First-principles data

finite-field PBEsol gives those unreacted Si-H bonds that were held in place (7 per cell) around the step Si-H* + MoO2Cl2 → Si-MoO2Cl* + HCl on 4H-SiC(0001), with one H on each top Si atom (1.0 nm² cell) (remark: not checked against measurements; each bond is taken as a local mode) a combined infrared band strength of their stretches prior to the step, for polarisation normal to the surface of 87 km/mol.